Calculated properties

Compound & Symmetry & System & Functional & Remark & Result \\
\hline
cadmium pyroborate & #2 & vacant oxygen site (VO), crystallographic site 2i, (x, y, z) = (0.27, 0.7, 0.06) & DD-RSH-CAM & further charges may be stable & (2+/0) CTL above the VBM 4.10 eV; (2+/0) CTL below the CBM 2.16 eV \\
goethite (iron oxyhydroxide) & - & (001) slab, terminated by H over half a layer of O, half a layer of O and Fe, from the bulk band edges & r2SCAN+U & - & ionization energy 7.10 eV \\
IGZO & #10 & gallium-on-zinc antisite neighboring a lithium dopant on a zinc site (GaZn–LiZn), ordered alloy phase & r2SCAN meta-GGA & - & lowest energy found relative to the nearest-neighbour configuration for defects 4.61 Å apart in charge state 0 0.14 eV; lowest energy found relative to the nearest-neighbour configuration for defects 4.68 Å apart in charge state 0 0.11 eV \\
barium magnesium tantalate & #164 & potassium dopant on a barium site (KBa), 2d site at (1/3, 2/3, 0.34), at the chemical potential limit minimizing the defect formation energy & r2SCAN with HSE06 band edges & further charges may be stable & defect formation energy with E$_{F}$ halfway between the VBM and CBM -0.40 eV \\
monoclinic Y2O3 & C2/m & La on Y's site, site 4i at 0.14 0 0.49 & r2SCAN with HSE06 band edges & - & (1+/0) CTL above the VBM 0.75 eV; (1+/0) CTL below the CBM 4.85 eV; (0/1-) CTL above the VBM 5.37 eV; (0/1-) CTL below the CBM 0.24 eV; (1-/2-) CTL above the VBM 5.48 eV; (1-/2-) CTL below the CBM 0.13 eV \\
Ag1 Cr1 F4 & #14 & (10-1) slab, terminated by F over F and AgCr & r2SCAN+U & - & local moment on the chromium atoms nearest the surface 2.31 μ_B \\
Ba3 Mg1 O9 Sb2 & #194 & nitrogen dopant on an oxygen site (NO), site multiplicity 6, Wyckoff letter h, frac. coords 0.52 0.04 0.25 & r2SCAN with HSE06 band edges & - & (1+/0) CTL above the VBM 0.63 eV; (1+/0) CTL below the CBM 4.19 eV; (0/1-) CTL above the VBM 2.13 eV; (0/1-) CTL below the CBM 2.69 eV \\
Ge1 S3 Sc4 & #139 & - & r2SCAN meta-GGA & - & E$_{form}$ -1.86 eV atom⁻¹ \\
4H-silicon carbide & - & carbon-on-silicon antisite neighboring a titanium dopant on a silicon site (CSi–TiSi) & HSE06 hybrid DFT & - & (0/1-) CTL above the VBM 2.83 eV; (0/1-) CTL below the CBM 0.31 eV \\
alpha-molybdenum ditelluride & - & molybdenum-on-tellurium antisite (MoTe) & r2SCAN+rVV10 with HSE06 band edges & - & E$_{ZPL}$ (hole capture, initial charge -1) 0.66 eV; d$_{FC}$ (hole capture, initial charge state -1) 0.14 eV; mean phonon energy of the q → q + 1 hole-capture transition with q = -1 18 meV; lower limit on the Huang–Rhys factor for hole capture by a center of charge -1 7.6; classical energy barrier for hole capture by multiphonon emission at charge -1 0.51 eV; luminescence peak if a centre of charge -1 captures a hole radiatively 0.53 eV \\
In3 Ru1 & #136 & (001) slab, terminated by half a layer of In over RuIn, from the bulk band edges & r2SCAN meta-GGA & - & ionization energy 4.40 eV \\
Ag1 Te2 Y1 & #113 & iron dopant on an yttrium site (FeY) & r2SCAN+rVV10 with HSE06 band edges & further charges may be stable & luminescence band width at 300 K for capture of an electron by the defect with charge 0 0.21 eV \\
C$_{18}$H$_{16}$CdN$_{14}$O$_{2}$ & #2 & (01-1) slab, terminated by H$_{2}$N over HN & r2SCAN+rVV10 & - & vertical relaxation of surface nitrogen (negative towards the centre of the slab) -0.06 angstrom \\
Al2WO6 & P42/mnm & neutral Al vacancy, Al-rich & r2SCAN meta-GGA & - & formation energy before geometry optimization 14.45 eV \\
anatase titanium dioxide & #141 & aluminum dopant on a titanium site neighboring a fluorine dopant on an oxygen site (AlTi–FO) & HSE06 hybrid DFT & - & net spin moment at charge +1 1 μ_B; net spin moment at charge 0 0 μ_B \\
Br3 Cu1 Rb2 & #62 & (013) slab, terminated by Cu over Rb, from the bulk band edges & r2SCAN+rVV10 & - & ionization energy 4.08 eV \\
La3 N11 Si6 & #100 & (111) slab, terminated by half a layer of N over 2 La, from the bulk band edges & r2SCAN meta-GGA & - & CBM depth below vacuum 0.91 eV \\
Ba4 Mn3 O12 Sc1 & #166 & (10-11) slab, terminated by half a layer of Sc over Ba & r2SCAN meta-GGA & - & tensile surface stress τ averaged over in-plane directions 0.3 N/m \\
Hg2 P2 Se6 & #15 & arsenic dopant on a selenium site (AsSe), 8f site at (0.13, 0.2, 0.61), most favorable growth conditions for the defect & r2SCAN+rVV10 with HSE06 band edges & - & defect formation energy ΔH$_{D}$,q (q = +3, E$_{F}$ = E$_{V}$) -0.10 eV; defect formation energy ΔH$_{D}$,q (q = +2, E$_{F}$ = E$_{V}$) 0.36 eV; defect formation energy ΔH$_{D}$,q (q = +1, E$_{F}$ = E$_{V}$) 0.52 eV; defect formation energy ΔH$_{D}$,q (q = 0, E$_{F}$ = E$_{V}$) 1.00 eV; defect formation energy ΔH$_{D}$,q (q = -1, E$_{F}$ = E$_{V}$) 1.61 eV \\
As1 Ba2 Br1 Se3 & #62 & lanthanum dopant on a barium site (LaBa), Wyckoff 4c, x = 0.16, y = 0.25, z = 0.69 & HSE06 hybrid DFT & - & (1+/1-) CTL above the VBM 2.04 eV; (1+/1-) CTL below the CBM 0.56 eV \\
Al1 Cu1 Se4 Sn1 & #82 & magnesium dopant on an aluminum site (MgAl), in the growth environment that most promotes this defect & r2SCAN+rVV10 with HSE06 band edges & - & defect formation energy with E$_{F}$ halfway between the VBM and CBM 0.65 eV \\
Eu2 Ir1 Li1 O6 & #14 & (001) slab, terminated by half a layer of Eu$_{2}$O$_{2}$ over 2 O, LiIr, 2 O, Eu$_{2}$O$_{2}$ and 2 O & r2SCAN meta-GGA & - & surface formation energy 1.48 J/m2 \\
spinel Y2MgS4 & Fd-3m & Li on Mg's site, in the growth that favours it most & r2SCAN with HSE06 band edges & further charges may be stable & defect formation energy with E$_{F}$ halfway between the VBM and CBM 0.36 eV \\
SrRuSbO6 & P-31m & random alloy & r2SCAN meta-GGA & - & atomic volume 14.2 A^3/atom \\